{"compound": "monoclinic Ba₂SbSnP(010) slab", "space_group": "P2₁/m", "system": "9.2 Å film", "method": "PET-OMat-S (machine-learned potential)", "surface energy [J/m2]": 0.34}
{"compound": "orthorhombic In₂NAs(110) slab", "space_group": "Pmc2₁", "system": "13.5 Å film", "method": "DFT-r2SCAN", "surface energy [J/m2]": 0.54}
{"compound": "Ga4AlN2As3", "space_group": "R3m", "system": "(11-20) surface, 5.5 Å film", "method": "DFT-r2SCAN", "remark": "doubtful: it includes the strain energy of another functional's geometry", "surface energy [J/m2]": 0.48}
{"compound": "cubic V₂Al₃(001) slab", "space_group": "P4₁32", "system": "11.6 Å film", "method": "PET-OMat-S (machine-learned potential)", "surface energy [J/m2]": 1.74}
{"compound": "orthorhombic RbVO₃ (rubidium metavanadate)", "space_group": "Pbcm", "system": "(010) face, 17.0 Å film", "method": "PET-OMAD-S (machine-learned potential)", "surface energy [J/m2]": 0.21}
{"compound": "orthorhombic Cd₄HgSSe₄(100) slab", "space_group": "Imm2", "system": "6.4 Å film", "method": "HISS", "remark": "doubtful: it includes the strain energy of another functional's geometry", "surface energy [J/m2]": 0.37}
{"compound": "monoclinic LaTl₅Te₄(110) slab", "space_group": "C2/m", "system": "8.9 Å film", "method": "DFT-r2SCAN", "surface energy [J/m2]": 0.30}
{"compound": "orthorhombic MgHf₂O₅(001) slab", "space_group": "Cmcm", "system": "10.4 Å film", "method": "r²SCAN+rVV10", "remark": "doubtful: it includes the strain energy of another functional's geometry", "surface energy [J/m2]": 2.10}
{"compound": "Sc4AsSe4", "space_group": "I4/m", "system": "(110) surface, 12.0 Å film", "method": "GAM", "surface energy [J/m2]": 0.63}
{"compound": "tetragonal TaCo₄Al₃(100) slab", "space_group": "I4/mmm", "system": "4.1 Å film", "method": "DFT-r2SCAN", "surface energy [J/m2]": 2.36}
{"compound": "PbSnSe2", "space_group": "P4/nmm", "system": "(001) surface, 12.1 Å film", "method": "DFT (LDA)", "remark": "doubtful: it includes the strain energy of another functional's geometry", "surface energy [J/m2]": 0.29}
{"compound": "SrIn2N2", "space_group": "P63/mmc", "system": "(11-20) surface, 5.2 Å film", "method": "PET-MAD-S 1.6+D3(BJ) (machine-learned potential)", "surface energy [J/m2]": 1.37}